Formula; Space group; Method; Estimated Vickers hardness (empirical correlation) [GPa]; Polycrystalline longitudinal elastic wave velocity vl [km/s]; Aggregate shear-wave velocity VS [km/s]; Elastic-constant Debye temperature TD [K]; expt.
zinc-blende AlP; F-43m; DFT (LDA); 7.120; 7.932; 4.452; 541.4; Knoop hardness = 500 kgf/mm² (zincblende, 300 K), Debye temperature = 687 K (300 K)
AlSb; F-43m; MS2; 4.908; 4.891; 2.776; 298.1; Knoop hardness = 4 GPa, longitudinal speed of sound = 4.91 km/s, transverse speed of sound = 2.84 km/s, Debye temperature = 292 K